DFT results

Ti4FeAu3 (P4/mmm, no. 123) by MACE-MPA-0 (machine-learned potential) → lowest optical-branch frequency at the BZ center (negative for an imaginary mode) 41.68 cm⁻¹
SnGeSi3 (C2/m) by MACE-MPA-0 (machine-learned potential) → lowest optical-branch frequency at the BZ center (negative for an imaginary mode) 70.11 cm⁻¹
Ti4IrNi3 (R-3m, no. 166) by PBEsol → lowest optical-branch frequency at the BZ center (negative for an imaginary mode) -83.68 cm⁻¹
Sr2ZrTiN4 (P4mm) by PET-MAD-S 1.6 (machine-learned potential) → lowest optical-branch frequency at the BZ center (negative for an imaginary mode) 108.7 cm⁻¹
VCrCo6 (P-6m2, no. 187) by PBEsol → lowest optical-branch frequency at the BZ center (negative for an imaginary mode) 163.2 cm⁻¹
Ca5Cd4Al (P4/mmm, no. 123) by PET-OMAD-S (machine-learned potential) → lowest optical-branch frequency at the BZ center (negative for an imaginary mode) 45.33 cm⁻¹
Sc3RuRh2Ga3 (P-62m, no. 189) by SevenNet-l3i5 (machine-learned potential) → lowest optical-branch frequency at the BZ center (negative for an imaginary mode) 67.71 cm⁻¹
Ag2ScAsSe4 (Imma, no. 74) by PET-MAD-S 1.6 (machine-learned potential) → lowest optical-branch frequency at the BZ center (negative for an imaginary mode) -86.34 cm⁻¹
C6H3F3 (C2/c, no. 15), at 3 GPa by rVV10 → lowest optical-branch frequency at the BZ center (negative for an imaginary mode) 48.32 cm⁻¹
MnNi12Ag3 (P4/mmm, no. 123) by PBEsol → lowest optical-branch frequency at the BZ center (negative for an imaginary mode) 75.61 cm⁻¹
CaPbC2O6 (R-3, no. 148) by MACE-MPA-0 (machine-learned potential) → lowest optical-branch frequency at the BZ center (negative for an imaginary mode) 45.23 cm⁻¹
PdPt3Ga8 (Pm-3m, no. 221) by SevenNet-l3i5 (machine-learned potential) → lowest optical-branch frequency at the BZ center (negative for an imaginary mode) 39.59 cm⁻¹
SiH3BrClF (Pnma, no. 62) by r²SCAN+D3(BJ) → lowest optical-branch frequency at the BZ center (negative for an imaginary mode) 26.38 cm⁻¹
Li2ZnSiSe2Te2 (C2, no. 5) by PBEsol → lowest optical-branch frequency at the BZ center (negative for an imaginary mode) 56.84 cm⁻¹
In2TeSe (Fmmm, no. 69) by MACE-MPA-0 (machine-learned potential) → lowest optical-branch frequency at the BZ center (negative for an imaginary mode) -29.11 cm⁻¹
ZnSnGeO5 (C2/c, no. 15) by SevenNet-l3i5 (machine-learned potential) → lowest optical-branch frequency at the BZ center (negative for an imaginary mode) -32.52 cm⁻¹
RbCuGaF6 (P312, no. 149) by SevenNet-l3i5 (machine-learned potential) → lowest optical-branch frequency at the BZ center (negative for an imaginary mode) -132.1 cm⁻¹
Ba4Ge3O10 (I4/mmm) by SevenNet-0 (machine-learned potential) → lowest optical-branch frequency at the BZ center (negative for an imaginary mode) 58.44 cm⁻¹
CoPt2Ni5 (I4/mmm, no. 139) by EAM (force field) → lowest optical-branch frequency at the BZ center (negative for an imaginary mode) 95.14 cm⁻¹
AgMn2GaTe4 (I-42m, no. 121) by MACE-MPA-0 (machine-learned potential) (remark: not the ground state) → lowest optical-branch frequency at the BZ center (negative for an imaginary mode) 41.29 cm⁻¹
Li2Ba2PBi (P-6m2, no. 187) by PET-OMat-S (machine-learned potential) → lowest optical-branch frequency at the BZ center (negative for an imaginary mode) 56.88 cm⁻¹
Ti2Mn2Rh2AlGe (P-4m2, no. 115) by PET-OMat-S (machine-learned potential) → lowest optical-branch frequency at the BZ center (negative for an imaginary mode) 145.4 cm⁻¹
CoAu2Cu3Sn6 (P3m1, no. 156) by MACE-MPA-0 (machine-learned potential) → lowest optical-branch frequency at the BZ center (negative for an imaginary mode) 35.28 cm⁻¹
USnO4 (I4_1/amd, no. 141) by SevenNet-l3i5 (machine-learned potential) → lowest optical-branch frequency at the BZ center (negative for an imaginary mode) -134.7 cm⁻¹
LiOsSb2O6 (R3, no. 146) by SevenNet-0 (machine-learned potential) → lowest optical-branch frequency at the BZ center (negative for an imaginary mode) 74.11 cm⁻¹
ScVFe2C (P4/mmm, no. 123) by PET-OMat-S (machine-learned potential) → lowest optical-branch frequency at the BZ center (negative for an imaginary mode) 131.1 cm⁻¹
TiWInC (P63mc) by SevenNet-0 (machine-learned potential) → lowest optical-branch frequency at the BZ center (negative for an imaginary mode) 40.75 cm⁻¹
CaPdAl2Ge (I4mm) by PBEsol → lowest optical-branch frequency at the BZ center (negative for an imaginary mode) 125.5 cm⁻¹
W4Nb3ReSn4 (Amm2) by PET-OMat-S (machine-learned potential) → lowest optical-branch frequency at the BZ center (negative for an imaginary mode) 50.83 cm⁻¹
ScNbBi (I4/mmm, no. 139) by PET-OMAD-S (machine-learned potential) → lowest optical-branch frequency at the BZ center (negative for an imaginary mode) 70.73 cm⁻¹
CsBrF2 (P6_3/mmc, no. 194) by BLYP → lowest optical-branch frequency at the BZ center (negative for an imaginary mode) 13.64 cm⁻¹
Co2AgAl (P4/mmm) by HSE06 (remark: doubtful: it relaxed to a cell whose proportions differ from the given one's by over 8%) → lowest optical-branch frequency at the BZ center (negative for an imaginary mode) 130.7 cm⁻¹